Na2TeO4 [Pbcn] by diffusion Monte Carlo on cohesion (with LDA's fixed nodes) -> cohesive energy by diffusion Monte Carlo 3.61 eV per atom
monoclinic chlorine monofluoride [No. 14] by diffusion Monte Carlo on cohesion (with LDA's fixed nodes) -> cohesive energy by diffusion Monte Carlo 1.31 eV per atom
anti-Ruddlesden-Popper Ba4OSb2 [No. 139] by diffusion Monte Carlo on cohesion (with LDA's fixed nodes) -> cohesive energy by diffusion Monte Carlo 3.95 eV per atom
tetragonal Ca4OPSb [No. 129] by diffusion Monte Carlo on cohesion (with LDA's fixed nodes) -> cohesive energy by diffusion Monte Carlo 4.09 eV per atom
calcite-type AlBO3 [R-3c] by diffusion Monte Carlo on cohesion (with LDA's fixed nodes) -> cohesive energy by diffusion Monte Carlo 6.60 eV per atom
orthorhombic tellurium(VI) oxide [No. 62] by diffusion Monte Carlo on cohesion (with LDA's fixed nodes) -> cohesive energy by diffusion Monte Carlo 3.23 eV per atom
orthorhombic BClH5N [No. 36] by diffusion Monte Carlo on cohesion (with LDA's fixed nodes) -> cohesive energy by diffusion Monte Carlo 3.54 eV per atom
tetragonal ClCsF2 [No. 140] by diffusion Monte Carlo on cohesion (with LDA's fixed nodes) -> cohesive energy by diffusion Monte Carlo 2.69 eV per atom